## AgCu₆ (R3̄, rhombohedral), neutral Cu monovacancy, 28-site supercell, μ_Cu at the Cu-rich limit
r²SCAN+SOC results
remark: doubtful: it includes the strain energy of another functional's geometry
ΔEf: 1.04 eV

## lithium iodide (Fm3̄m, cubic)
sX-LDA results
calculated minimum direct band gap: 4.743 eV
observed: band gap 5.9 eV

## Pb3Se2Te (P2/m), (110) surface, 7.6 Å film
PBEsol results
electron affinity (EA): 4.17 eV

## mercury(II) telluride (P3₂21, trigonal), Hg-site Mg, site fraction 1/12
HSE06 results
remark: doubtful: it includes the strain energy of another functional's geometry
substitution energy: -1.33 eV

## MoNTa (P4/nmm, tetragonal), Ta-site Sb, site fraction 1/8
PBEsol results
substitution energy: 4.87 eV

## AlGa₅Sb₆ (Pmm2, orthorhombic), Al-site Pb, site fraction 1/4
PBEsol results
calculated energy separation between the highest filled and lowest empty states: 0.000 eV

## AsFe₃ (Pm3̄m, cubic), (111) surface plane, film 4.1 angstroms in thickness
LDA results
E_vac − EF: 4.89 eV

## Ba5SrS4O2 (C2/m)
HSE06 results
mean bond length at the O site for 6-fold coordination: 2.910 Å
mean bond length at the S site for 6-fold coordination: 3.117 Å

## Mg₂Pb₃S₃Se₂ (R3m, rhombohedral), (112̄0) surface plane, film 6.0 angstroms in thickness
PET-OMAD-S (machine-learned potential) results
surface energy: 0.61 J/m²

## NiP₂Si (P3m1, trigonal)
vdW-DF-cx results
density of states N(E) averaged over approximately EF ± 0.4 eV: 0.373 states/eV per atom

## CrMnRuSb (F-43m)
PET-OMat-S (machine-learned potential) results
G_VRH: 61.82 GPa
E_VRH: 159.4 GPa
single-crystal elastic constant C11: 171.2 GPa
single-crystal elastic constant C12: 103.8 GPa
single-crystal elastic constant C44: 92.72 GPa
Poisson's ratio (Voigt–Reuss–Hill average): 0.289

## Cs2AgCl7 (I4/mmm), (010) surface, 7.6 Å film
PBEsol+D3(BJ) results
ionization potential (IP): 6.72 eV

## BiPd₆Ta (P4/mmm, tetragonal), Pd-site Cd (next to 8 Pd and 4 Ta), site fraction 1/24
r2SCAN results
a: 4.040 Å
cell parameter along the c axis: 8.101 Å
average bond length at the dopant site (12 nearest neighbors): 2.805 Å
ΔV_atom/V_atom: 1.256 %

## Al₂La₅Ru₃ (I2₁3, cubic), neutral Al monovacancy, 40-atom supercell
r2SCAN results
mean outward NN displacement Δr around the defect: 0.339 Å
maximum host-atom displacement Δr_max: 0.381 Å

## CsHgNaS₂ (C2/m, monoclinic), neutral Na monovacancy, 30-atom supercell
r²SCAN+rVV10 results
calculated largest energy gap near the Fermi level: 2.693 eV
calculated energy separation between the highest filled and lowest empty states: 0.000 eV

## CoMnNiSe₃ (P2₁/m, monoclinic), nanosheet, 1L nanosheet
r²SCAN+rVV10 results
remark: doubtful
net spin moment: 0.73 Bohr magnetons per atom